Computed values

## AlB4N5 in I-4, neutral N vacancy (3-fold site), 30-atom cell
hybrid DFT (HSE06) results
computed maximum gap around the Fermi energy: 2.121 eV
computed HOMO-LUMO gap: 1.641 eV
net μ_spin per cell: 1 μ_B
largest on-site spin moment: 0.231 μ_B

## tetragonal Hf₄CoZn in P4/mmm, no. 123
r²SCAN+rVV10 results
average volume per atom: 18.4 Å3/atom

## orthorhombic Ca₂₀InHg₁₁ in Cmm2, no. 35
LDA (VWN) results
D(E) averaged from about 0.4 eV below to about 0.4 eV above EF: 0.940 states/eV per atom

## rhombohedral TlCoB₂O₆ in R3̄, no. 148, Ni-for-Co substitution, 1 in 4
DFT (PBEsol) results
remark: doubtful
computed maximum gap around the Fermi energy: 0.586 eV